Calculated properties

Calculations on In2Ga2S3Se (space group Cm) (+2% biaxial strain in the (100) plane) with HSE06+D3(BJ) yield a theoretical minimum direct band gap of 1.397 eV, a strain energy of 6.465 meV atom⁻¹ and an average in-plane normal stress (+ tensile, − compressive) of 2.109 GPa.